First-principles data

ScZr<sub>7</sub> in Immm, no. 71, (010) facet, film thickness 9.8 Å by r²SCAN => density of states within about 0.2 eV of the Fermi level 1.142 states/eV per atom
MgLa2Cu2 in P4/mbm, (101) surface, 3.5 Å film by optPBE-vdW => density of states within about 0.2 eV of the Fermi level 1.511 states/eV per atom
Au<sub>2</sub>BiY<sub>2</sub> in P4/mbm, no. 127, (100) facet, film thickness 11.8 Å by rev-vdW-DF2 => density of states within about 0.2 eV of the Fermi level 0.693 states/eV per atom
InAuZrTe3, (010) film, about 8 Å thick (on the ordered crystal's own axes), with Ag for the outermost In by MS1 => density of states within about 0.2 eV of the Fermi level 0.283 states/eV per atom
C<sub>3</sub>HfTi<sub>2</sub> in I4/mmm, no. 139 by HSE => density of states within about 0.2 eV of the Fermi level 0.093 states/eV per atom
rock-salt AsSc, (001) facet, film thickness 13.5 Å by r2SCAN+SOC => density of states within about 0.2 eV of the Fermi level 0.089 states/eV per atom
La4Y4Sc in I4/mmm, (100) surface, 10.6 Å film by PBEsol+SOC => density of states within about 0.2 eV of the Fermi level 1.863 states/eV per atom
PtRuW<sub>2</sub> in I4/mmm, no. 139, (100) facet, film thickness 5.8 Å by BEEF-vdW => density of states within about 0.2 eV of the Fermi level 1.089 states/eV per atom